r2SCAN+rVV10 run on monoclinic CrSbSe4 (C2/m, no. 12) finished: volume = 23.9 Å³/atom
r2SCAN+rVV10 run on monoclinic C4H6CuN6Na2O4 (P2/c, no. 13) finished: pressure derivative of the band gap = -9.4 meV/GPa, computed volume deformation potential of the band gap a_V = 0.22 eV, computed a_V (lowest direct gap) = 0.12 eV, volume dependence of the magnetic moment, ∂ln m/∂ln V = 0.05, hydrostatic bulk modulus = 23.3 GPa
r²SCAN run on Sr2Ag2In3 (C2/m) finished: L* (CIELAB colour) = 84, CIELAB a* = 1, yellowness (b*) = 5, C* (CIELAB color) = 5
r²SCAN run on SrLa2SnO6 (R3) finished: computed smallest direct gap = 4.51 eV, computed band gap including spin-orbit coupling = 4.16 eV
r²SCAN run on tetragonal RbBa2AcF8 (I-4m2, no. 119) finished: mean Bader effective charge Q_B of Rb = 0.90 e, mean Bader effective charge Q_B of Ba = 1.72 e, mean Bader effective charge Q_B of Ac = 2.48 e, mean Bader effective charge Q_B of F = -0.85 e
r²SCAN run on cubic Rb2LiPuF6 (Fm-3m, no. 225) finished: μ_0M = 0.35 T
r²SCAN run on rhombohedral ScZrMnCo3 (R3m, no. 160) finished: interband ε_2 at 3 eV = 17, interband ε_2 at 5 eV = 8.7
r2SCAN shifted to the HSE06 gap run on rhombohedral Ba2SrTeO6 (R-3, no. 148) finished: long-wavelength limit of the optical refractive index n_∞ = 1.87, electronic dielectric constant = 3.49, refractive index n (λ = 589 nm) = 1.90, Δn (long-wavelength limit) = 0.012, birefringence Δn at 589 nm = 0.013, ν_d = 47